Calculated properties

O on N's site with added H near the interface of Si3N4 on the polar faces of GaN, 3.9 Å into the GaN from interface 1, the Ga face, (0001), of GaN against Si3N4
functional: r2SCAN meta-GGA
remark: one site in one model; the same calculation in HSE06 missed its lab check
ε(+2/0) − E_VBM, GaN: 1.53 eV

an Al vacancy near the interface of pseudomorphic Al0.5Ga0.5N on GaN(0001), 6.0 Å into the Al0.5Ga0.5N from interface 2, the N face, (000-1), of GaN against Al0.5Ga0.5N, at a site bonded to 4 N
functional: r2SCAN meta-GGA
remark: one site in one model; one charge is only metastable; the defect moves or rebonds away from this site; not converged with the cell's size; the same calculation in HSE06 missed its lab check
ε(+4/+3) − E_VBM, GaN: -0.65 eV
ε(+3/0) − E_VBM, GaN: -0.08 eV

a Ga vacancy near the interface of SiO2 on the polar faces of GaN, 3.3 Å into the GaN from interface 1, the Ga face, (0001), of GaN against SiO2
functional: r2SCAN meta-GGA
remark: one site in one model; the same calculation in HSE06 missed its lab check
ε(0/-1) − E_VBM, GaN: 0.60 eV
ε(-1/-2) − E_VBM, GaN: 1.16 eV
ε(-2/-3) − E_VBM, GaN: 1.68 eV

interstitial O near the HfO2/GaN(0001) interface, 5.4 Å into the GaN from interface 2, the N face, (000-1), of GaN against HfO2, bonded to 4 Ga at charge +2, bonded to 2 Ga + 1 N at charge 0
functional: r2SCAN meta-GGA
remark: one site in one model; includes a wider rearrangement of the stack; the defect moves or rebonds away from this site; the same calculation in HSE06 missed its lab check
ε(+2/0) − E_VBM, GaN: 0.91 eV

near-interface V_Al in a pseudomorphic Al0.25Ga0.75N/GaN(0001) heterostructure, 6.1 Å inside Al0.25Ga0.75N, measured from interface 2 with the N-polar (000-1) face of GaN, bonded to 4 N
functional: TASK
remark: one site in one model; a metastable level in HSE06; the defect moves or rebonds away from this site; the same calculation in HSE06 missed its lab check
ε(+3/+2) − E_VBM, GaN: 0.64 eV

interstitial H near the Al2SiO5/GaN(0001) interface, 1.8 Å from interface 1 on the GaN side, Ga-polar GaN(0001)/Al2SiO5, bound to 1 N in the +1 charge state and 1 Ga in the -1 state
functional: r2SCAN meta-GGA
remark: one site in one model; its depth differs with its charge; the same calculation in HSE06 missed its lab check
ε(+1/-1) − E_VBM, GaN: 2.07 eV

Ga-site vacancy with 3 H atoms added, near the interface of Al2O3 on (0001) GaN, depth 3.4 Å in the GaN, Ga-polar (0001) face against Al2O3, interface 1
functional: HSE06 hybrid DFT
remark: one site in one model; a metastable level; this method missed its lab check
ε(+2/+1) − E_VBM, GaN: 0.67 eV